Computed values

crystal & method & barrier height Φ$_{Bn}$ [eV] \\
\hline
hafnium oxide ($\bar{1}$11) (baddeleyite structure) with a palladium(111) overlayer & r2SCAN+rVV10 with HSE06 band edges & 2.63 \\